First-principles data

* MoSe2, Se_{Mo}^{×} in a sheet, supercell of 36 atoms, under selenium-rich conditions: optB88-vdW (remark: doubtful: it includes the strain energy of another functional's geometry) E_f 3.67 eV